First-principles data

AM05 gives Mg$_4$SiGeO$_8$ (I$\bar{4}$, no. 82) a mean electronic relative permittivity of 2.855, a long-wavelength refractive index (mean over directions) of 1.690 and a birefringence (extraordinary less ordinary index) of -0.007.